Computed values

## free-standing (100) slab of nonpolar orthorhombic (Pbcn) ZrO2 with 6 cation layers, indexed on a 5.0 × 5.6 × 5.2 Å cell, with 1 HF taken up on each face per 29 Å² cell
r2SCAN+rVV10 results
remark: not checked against measurements; the Pbcn crystal isn't quite a minimum
average bond length of surface F bonded to 1 cation: 1.97 Å
average net Bader charge of F with 1 cation neighbor at the surface: -0.74 e
average bond length d_avg of surface O coordinated to 2 metal atoms: 1.97 Å
average Bader charge on surface O atoms bonded to 2 cations: -1.19 e
average bond length d_avg of surface O coordinated to 3 metal atoms: 2.12 Å
average Bader charge on surface O atoms bonded to 3 cations: -1.33 e

## fluorinated m-HfO2(-111) at a coverage of 18.3 F atoms nm⁻², N atom (bonded to 2 C and Hf, and to Hf of the surface) of intact adsorbed Hf(NEtMe)4, coverage 0.76 per nm²
r2SCAN+rVV10 results
remark: the surface is metastable, as it has a lower form; a bond of the surface opens
N–C bond length: 1.48 Å
N–Hf bond length: 2.38 Å
r(N_ads–Hf_surf): 2.13 Å
z coordinate relative to the highest non-hydrogen atom of the slab without adsorbate: 2.0 Å

## N2H4* → NH2NH* + H* on Rh(111) precovered with 3.0 PF3/nm², 1.01 nm² cell
RPBE//rev-vdW-DF2 results
remark: any barrier to entering the layer is left out
transition-state energy relative to the gas-phase reactant: 0.28 eV

## free-standing (100) slab of polar orthorhombic (Pca21) HfO2 with 6 cation layers, polar axis c, 1×2 cell, bare, doped with 2 Lu for Hf and 1 O vacancy per 51 Å² cell, dopants in the second cation layer
r2SCAN on r2SCAN+rVV10 geometries results
remark: the same calculation in r2SCAN+rVV10 missed its lab check; the doped film is only metastable with the dopants in the middle; includes a rearrangement of a face with the dopants in the middle
E_seg(Lu) vs. slab center, negative means segregation is favored: -0.146 eV per Lu

## diamond cubic Si (space group Fd-3m), S on Si's site next to interstitial O, in its lowest form at each charge
DFT-HSE06 results
ΔE^f (q = +2, EF = Ev, hydrostatic, ΔV/V0 = -1.5%): 102 meV
ΔE^f (q = +2, EF = Ev, hydrostatic, ΔV/V0 = +1.5%): -101 meV
ΔEf at -2% biaxial strain in the (001) plane, lowest-energy defect orientation, q = +2, EF = E_VBM: 344 meV
ΔEf at +2% biaxial strain in the (001) plane, lowest-energy defect orientation, q = +2, EF = E_VBM: 148 meV
strain-induced shift in formation energy for the lowest-energy defect orientation, uniaxial stress along [110], -1% strain, q = +2, EF = E_VBM: 135 meV
strain-induced shift in formation energy for the lowest-energy defect orientation, uniaxial stress along [110], +1% strain, q = +2, EF = E_VBM: -14 meV

## IrO2 (space group #136), rutile-type structure, in tension along [001], other stresses relaxed
DFT-PBEsol results
true axial stress σt under 1% tensile strain: 5.21 GPa
true axial stress σt under 2.5% tensile strain: 13.2 GPa
true axial stress σt under 5% tensile strain: 26.4 GPa
true axial stress σt under 7.5% tensile strain: 38.8 GPa
true axial stress σt under 10% tensile strain: 49.7 GPa
true axial stress σt under 12.5% tensile strain: 56.1 GPa

## α-Al2O3 (space group #167), Ni interstitial, charge +2, spin 1, about S6 symmetry, nucleus: Ni with 6 O at 1.97 Å and 2 Al at 2.24 Å, part of the defect and with the most spin
DD-PBE0 on HSE06 geometries results
remark: not checked against measurements
nuclear quadrupole coupling constant e²qQ/h of ⁶¹Ni: -0.65 MHz

## 4H-CSi, substitutional Ti impurity at the Si site neighboring a substitutional Cl impurity at the C site, in its lowest form at each charge
DFT-r2SCAN results
remark: the spin is unsure; not checked against measurements
ΔV_rel (q = +1, EF = EV): 16.8 Å3
V_rel (q = +1, EF = CBM): 17.1 Å3
linear strain dependence of the formation energy under in-plane biaxial tension on (001), defect charge +1, Fermi level pinned at the valence band edge: -596 meV/%
dE_f/dε for uniaxial stress ∥ [100] (ε > 0 in tension, q = +1, EF = E_VBM, min. over orientations): -249 meV/%
maximum strain derivative of the defect formation energy over orientations, uniaxial tension along [100], charge state +1, Fermi level at the VBM: -218 meV/%